DFT results

With HSE06, we obtain for ST12 carbon a theoretical band gap of 6.28 eV. In the lab, C (phase not stated) shows a band gap of 5.5 eV (indirect).

Calculations on a Nb dopant on a Zr site in C15b ZrNi₅ (site fraction 1/4) with PET-OMat-S (machine-learned potential) yield a substitution energy of 0.85 eV.

With PBE+D3(BJ), we obtain for HfZrCl₈ (P2, No. 3) a lattice constant a of 6.193 Å, a lattice constant b of 7.395 Å, a lattice constant c of 6.318 Å, a density of 3.351 g/cm³, a mean distance to the nearest neighbour of 2.386 Å and a β of the conventional cell of 108.6 °.

Calculations on Bi₂Sb₂SeSTe₄ (Cm, No. 8) with PBEsol (remark: doubtful: the gap is so narrow that the bands may be crossed or inverted) yield a theoretical band gap of 0.08 eV.

With r2SCAN, we obtain for a neutral Rh interstitial in Rh2As (Fm-3m) (24-atom cell) a largest shift of a host atom of 0.059 Å.

With vdW-DF-C09, we obtain for CaNiGeH (P4/nmm, No. 129) a density of states within about 0.4 eV of the Fermi level of 0.381 states/eV per atom.

With PBE, we obtain for a Se dopant on a F site in lead fluoride (R3̄m, No. 166) (1-in-16 doping, with -3% equibiaxial strain parallel to (111)) a net spin moment of the cell of 1 μB and a largest spin moment on one atom of 0.251 μB.

With rev-vdW-DF2, we obtain for GaAl₃ (C2/m, No. 12) a density of states within about 0.2 eV of the Fermi level of 0.410 states/eV per atom.

With Tersoff (force field), we obtain for the (10-10) surface of CSi2 (P-3m1) (11.1 Å film) a surface energy of 1.53 J/m2.

With MACE-MPA-0 (machine-learned potential), we obtain for the (110) surface of Na4H3F (P4/mmm) (4.8 Å film) a surface energy of 0.28 J/m2.

With r2SCAN+rVV10, we obtain for a neutral N interstitial in TaNbN2 (Imm2) (32-atom cell) a density of states within about 0.4 eV of the Fermi level of 0.116 states/eV per atom.

With PBE, we obtain for the (11-20) surface of ZnGeN2 (P3m1) (6.4 Å film) an electron affinity of 4.97 eV.

With PBE+D3(BJ), we obtain for neutral H in an interstitial position in lanthanum hexaboride (Pm3̄m, No. 221) (28 atoms per supercell) a density of states within about 0.4 eV of the Fermi level of 0.123 states/eV per atom.

Calculations on In₂ScGaO₆ (R3, No. 146) with r2SCAN (remark: doubtful) yield a hole mass (harmonic mean over directions) of 1.851 m_e.

With PBEsol, we obtain for an atomically thin sheet of ZrTiSn₂S₄Se₄ an energy of mixing from TiSnS2Se2 and ZrSnS2Se2 as such sheets of 4.393 meV/atom.

With PBEsol, we obtain for Ni substituting for Pd in NbPdSi (Pnma) (25% Ni) a density of states within about 0.4 eV of the Fermi level of 0.581 states/eV per atom.